{"formula": "ordered W0.75Mo0.25Se1.5Te0.5", "sg": "P-6m2", "case": "neutral molybdenum on the tellurium site (Mo_{Te}), cell size N_atoms = 36", "xc": "rev-vdW-DF2", "remark": "doubtful: the moment doesn't fit the electron count, so bands are partly filled on this k-mesh", "net magnetic moment of the simulation cell (spin only) [μB]": 1.625, "highest spin magnetic moment among all atomic sites [μB]": 0.883}
{"formula": "Sc3AlN4", "sg": "R-3m", "case": "(11-20) surface, 6.2 Å film", "xc": "SCAN", "theoretical energy band gap [eV]": 1.44}